Simulation summary

| Formula | Symmetry | Case | Functional | ΔE_f [eV] |
|---|---|---|---|---|
| ordered Mg0.5Zn0.5Ga2O4 | R3m | neutral O_i, 28-atom cell, from the pure elements | r2SCAN | 2.53 |
| YRhPtSi2 | I-4m2 | neutral Rh-on-Pt antisite, 25-atom cell, from the pure elements | PBEsol | -0.21 |